cubic PdCo<sub>4</sub>Hf (space group F-43m)
functional: r2SCAN meta-GGA
m(Hf): -0.35 μB
m(Co): 1.83 μB
m(Pd): 0.10 μB

monoclinic ULi<sub>2</sub>KCl<sub>6</sub> (space group C2/c)
functional: r2SCAN+U
m(U): 2.71 μB

orthorhombic TcRb<sub>2</sub>O<sub>4</sub> (space group Pnma)
functional: r2SCAN meta-GGA
m(Tc): 0.41 μB

monoclinic Pt<sub>8</sub>Fe<sub>2</sub>Nb (space group C2/m)
functional: r2SCAN meta-GGA
m(Nb): -0.09 μB
m(Fe): 3.45 μB